- CH3F(ads) on Co(0001): optB88-vdW//rev-vdW-DF2 (remark: the same calculation in rev-vdW-DF2 missed its lab check) binding energy to the surface (negative if bound) -0.27 eV, formation energy E_f with respect to gaseous CH4, HF and H2 0.80 eV
- RuCp2 adsorbed on bare Si(100), with buckled dimers (p(2×2)), adsorbed as the whole molecule, 0.85 per square nanometre: HSE06-D3//r2SCAN+rVV10 (remark: the same calculation in r2SCAN+rVV10 missed its lab check; partly dissociated, with a bond stretched by over 18%) ΔE_ads (negative means binding) -2.30 eV
- bis(hexafluoroacetylacetonato)copper adsorbed on bare Cu(111), adsorbed as the whole molecule, 0.67 per square nanometre: r2SCAN+rVV10 (remark: this method missed its lab check; partly dissociated, with a bond stretched by over 18%) ΔE_ads (negative means binding) -2.13 eV
- I* on N-precovered, Al/Sc-terminated Al3Sc(111) (12.1 N/nm²), slab cell with a surface area of 1.16 nm²: optB88-vdW//rev-vdW-DF2 (remark: the same calculation in rev-vdW-DF2 missed its lab check on clean surfaces; the surface itself rearranges; the layer has a lower arrangement that the search missed; may include a further rebuilding of the surface) binding energy to the surface (negative if bound) -3.56 eV, weakening of adsorption relative to the clean surface (positive if weaker) -0.50 eV
- H2O adsorbed on bare Ti-terminated TiN(111), adsorbed as the whole molecule, 1.08 per square nanometre: RPBE (remark: the same calculation in r2SCAN+rVV10 missed its lab check; the slab's magnetism is unchecked; at best metastable, as a reacted form is lower in r2SCAN+rVV10) ΔE_ads (negative means binding) -0.47 eV
- acetylacetone (enol) adsorbed on α-cristobalite SiO2(101) with 4.9 F per nm², adsorbed as the whole molecule, 0.61 per square nanometre: RPBE-D3//r2SCAN+rVV10 (remark: not checked against measurements) ΔE_ads (negative means binding) -0.47 eV
- MoO2Cl2 adsorbed on the clean RuAl(110) surface, adsorbed as the whole molecule, 1.00 per square nanometre: r2SCAN+rVV10 (remark: this method missed its lab check; partly dissociated, with a bond stretched by over 18%; at best metastable, as a reacted form is lower in r2SCAN+rVV10) ΔE_ads (negative means binding) -3.25 eV
- Hf(OiPr)4 adsorbed on bare Ru(0001), coverage 0.63 per nm², intact: r2SCAN+rVV10 (remark: this method missed its lab check; counts from the monomer, though the vapour can be largely dimers) ΔE_ads (negative means binding) -3.45 eV